Computed values

O vacancy with added H near the interface of orthorhombic Hf0.5Zr0.5O2(100) on amorphous SiO2, in orthorhombic Hf0.5Zr0.5O2, 0.7 Å from interface 1 / HSE (remark: one site in one model; one charge is only metastable; this method missed its lab check) / position of the 0/-1 level above the valence-band top of orthorhombic Hf0.5Zr0.5O2 5.75 eV